With r2SCAN+rVV10, we obtain for initially bare Cu2O(111), after adsorbing 0.8 HBr per nm² (1.24 nm² cell) (remark: a rebuilt layer, which a real surface needn't reach; from a provisional projection; its electronic state is in doubt) a mean ICOHP of the intact back bonds to Cu, O before the modification (surface Cu bonded to 1 Br of the added atoms) of -1.27 eV and a mean ICOHP of the intact back bonds to Cu, O after the modification (surface Cu bonded to 1 Br of the added atoms) of -0.95 eV.